Computed values

| compound | space group | method | result |
|---|---|---|---|
| orthorhombic GaSnO(BO3) | Pnma | DFT-HSE06 | calculated band-gap energy 3.93 eV |
| tetragonal Tc2BeSi2 | I4/mmm | isotropic Eliashberg theory in PBEsol | superconducting critical temperature T_c from the isotropic Eliashberg equations 22.6 K |
| orthorhombic ScB3O6 | Ibam | r2SCAN+rVV10 | frequency of the lowest-lying optical mode 116 cm⁻¹; highest Γ-point phonon frequency including LO–TO splitting 1565 cm⁻¹; summed width of the hyperbolic frequency windows 825 cm⁻¹; frequency of the softest polar mode 193 cm⁻¹ |
| monoclinic Sr(BF4)(HF2) | P2 | DFT-HSE06 | calculated band-gap energy 9.75 eV |
| tetragonal CaCl2 | I41/amd | DFT-HSE06 | total magnetic moment per atom 0.00 μ_B/atom |
| monoclinic Ag3Zn2SbO6 | C2/m | r2SCAN+rVV10 | E_form -1.16 eV per atom |
| trigonal Mg2In2Te5 | P-3m1 | rev-vdW-DF2 | E_form -0.53 eV per atom |
| tetragonal CaMgPH | P4/nmm | DFT-r2SCAN | calculated band-gap energy 1.54 eV |